Simulation summary

crystal & space group & method & result & experiment \\
\hline
TiTa2O3 & P4/mmm & r²SCAN & density 10.56 g/cm³; energy above competing phases 45 meV/atom; cohesive energy 7.24 eV/atom; states at Fermi level 0.16 per eV per atom & - \\
Si9O4N6 & P2_1, no. 4 & r²SCAN & volume 13.4 Å³/atom & - \\
CuTi2O5 & Cmcm, no. 63 & r2SCAN+U & density 4.35 g/cm³; energy above competing phases 84 meV/atom & - \\
RbAlTh2Ti2O10 & P21/c & r²SCAN & shear modulus 48 GPa; Young's modulus 123 GPa & - \\
NiCu5Al4 & R-3m & r²SCAN & density 6.54 g/cm³; energy above competing phases 23 meV/atom; cohesive energy 4.16 eV/atom; states at Fermi level 0.22 per eV per atom & - \\
GeSiB5(201) surface & C2, no. 5 & r²SCAN & surface energy 2.39 J/m2 & - \\
LiYF4 & Ia-3d, no. 230 & HSE & theoretical band gap 8.97 eV & LiYF4 (scheelite, I41/a): band gap = 10.0 eV \\
CsPt2Ge2 & Fmmm, no. 69 & r²SCAN & shear modulus 17 GPa; Young's modulus 44 GPa & - \\